Task: estimate the SCAN+rVV10 result for VMgI4 [R-3m].
Answer: direction-averaged hole mass m_h (harmonic mean) 3.479 m_e and largest atomic spin magnetic moment 2.681 μB

Task: estimate the EV93 result for Ba6SSe3Te2 [C2/m].
Answer: direction-averaged hole mass m_h (harmonic mean) 0.572 m_e

Task: estimate the PBEsol result for Zn2Ge2P3Sb [C2].
Answer: direction-averaged hole mass m_h (harmonic mean) 0.153 m_e, Voigt–Reuss–Hill shear modulus 43.62 GPa, Young's modulus (Voigt–Reuss–Hill average) 109.2 GPa, polycrystalline Poisson's ratio ν (Hill average) 0.251 and polycrystalline longitudinal sound velocity 5.270 km/s

Q: What does TASK give for RuVP [F-43m]?
A: The direction-averaged hole mass m_h (harmonic mean) is 0.700 m_e.

Task: estimate the HSE06 result for Y4N2Br3Cl3 [Cm].
Answer: direction-averaged hole mass m_h (harmonic mean) 2.618 m_e and excess enthalpy over a mechanical mixture of C2/m Y2NCl3 and C2/m Y2NBr3 -0.222 meV per atom

Task: estimate the PBEsol result for Sc2TiSnO7 [Cm] (remark: doubtful).
Answer: direction-averaged hole mass m_h (harmonic mean) 2.230 m_e

Q: What does r2SCAN+rVV10 give for Y2AlInI8 [P-1]?
A: The direction-averaged hole mass m_h (harmonic mean) is 0.426 m_e, the highest Γ-point phonon frequency of the simulation cell is 183.4 1/cm and the excess enthalpy over a mechanical mixture of C2/m YAlI4 and C2/m YInI4 is 2.716 meV per atom.

Task: estimate the r2SCAN result for AuCsSe2O8 [P-1].
Answer: direction-averaged hole mass m_h (harmonic mean) 2.690 m_e

Task: estimate the PBEsol result for MgLuNO [P4/mmm].
Answer: direction-averaged hole mass m_h (harmonic mean) 0.234 m_e, Voigt–Reuss–Hill shear modulus 130.1 GPa, Young's modulus (Voigt–Reuss–Hill average) 309.8 GPa, C11 326.1 GPa and C12 64.69 GPa

Q: What does r2SCAN give for SnOsTaLi [F-43m]?
A: The direction-averaged hole mass m_h (harmonic mean) is 0.488 m_e.

Q: What does LDA give for AuTlI2 [C2/m]?
A: The direction-averaged hole mass m_h (harmonic mean) is 0.614 m_e.

Q: What does r2SCAN give for Cu4MnMgSi2S8 [Pm]?
A: The direction-averaged hole mass m_h (harmonic mean) is 0.792 m_e, the highest Γ-point phonon frequency of the simulation cell is 514.3 1/cm, the largest atomic spin magnetic moment is 4.325 μB and the excess enthalpy over a mechanical mixture of Pmn21 MgCu2SiS4 and Pmn21 MnCu2SiS4 is 0.076 meV per atom.

Q: What does TASK give for La2TeSeH2 [P-6m2]?
A: The direction-averaged hole mass m_h (harmonic mean) is 1.556 m_e.

Task: estimate the WC result for NbLi3Se3Te [R3m] (remark: doubtful).
Answer: direction-averaged hole mass m_h (harmonic mean) 1.498 m_e

Q: What does MS2 give for Au2K2RbCsP2 [Pm]?
A: The direction-averaged hole mass m_h (harmonic mean) is 2.263 m_e.

Task: estimate the LDA result for PbSrNa2I6 [R3].
Answer: direction-averaged hole mass m_h (harmonic mean) 1.679 m_e